Calculated properties

crystal & space group & functional & result \\
\hline
Ba2LaAg3O6 & P4/mmm & DFT (r2SCAN) & field gradient Vzz (Ba) 11.8 ×10²¹ V/m²; field gradient's asymmetry (Ba) 0.00; quadrupole coupling size (Ba) 67.3 MHz; highest NQR line (Ba) 33.7 MHz; field gradient Vzz (La) -1.88 ×10²¹ V/m²; field gradient's asymmetry (La) 0.00 \\
Sn₂MnSbSe₅ & Cmc2₁ & r²SCAN+rVV10 & calculated band gap 0.18 eV \\
C2H5ClN6PbS & P21/c & r²SCAN+rVV10 & elastic constant (C11) 43.9 GPa; elastic constant (C12) 20.3 GPa; elastic constant (C13) 22.2 GPa; elastic constant (C22) 46.3 GPa; elastic constant (C23) 7.5 GPa; elastic constant (C33) 45.2 GPa \\
C₄H₅GdN₂O₇S & P2₁/c & r²SCAN+rVV10 & nearest neighbours (O–S) 1.46 Å; nearest neighbours (Gd–O) 2.32 Å \\
AuPd₂Hf & P4/mmm & DFT (r2SCAN) & plasma frequency 4.86 eV; rms Fermi velocity 7.06 ×10⁵ m/s; resistivity times mean free path 15.1 ×10⁻¹⁶ Ω m²; lowest plasma frequency 4.24 eV; highest plasma frequency 5.14 eV; resistivity times mean free path along best axis 13.3 ×10⁻¹⁶ Ω m² \\
CuMgGe & I4/mmm & DFT (r2SCAN) & mean Bader basin volume (Mg) 6.4 Å³; mean Bader basin volume (Cu) 15.3 Å³; mean Bader basin volume (Ge) 27.6 Å³ \\
C₄HN₅ & P2₁/c & r²SCAN+rVV10 & elastic constant (C46) 0.6 GPa \\
Zn₆AuAg₂ & C2/m & DFT (r2SCAN) & interband ε2 (0.5 eV) 53; interband ε2 (0.75 eV) 32; interband ε2 (1 eV) 28; interband ε2 (1.25 eV) 26; interband ε2 (1.5 eV) 24; interband ε2 (2 eV) 9.9 \\
ThLi₂S₃ & C2/m & r²SCAN shifted to the HSE06 gap & refractive index at long wavelengths 2.32; electronic permittivity 5.39; refractive index at 589 nm 2.44; birefringence at long wavelengths 0.077; birefringence at 589 nm 0.088; Abbe number 15 \\
Ti₅Sr₄RaO₁₅ & P4/mmm & r²SCAN shifted to the HSE06 gap & onset of direct absorption at 1 per μm 3.51 eV; calculated onset above band gap 0.23 eV; onset of direct absorption at 10 per μm 3.95 eV; direct absorption at 589 nm 0.00 per μm; efficiency of an ideal solar cell 0.5 μm thick by direct absorption 1.1 % \\
Ag₅Te₃ & I4/mcm & r²SCAN+rVV10 & colour CIELAB (L*) 71; colour CIELAB (a*) -1; colour CIELAB (b*) -1; colour CIELAB (C*) 1 \\
Y4Ni3Pt & Pmm2 & DFT (r2SCAN) & volume 20.7 Å³ per atom \\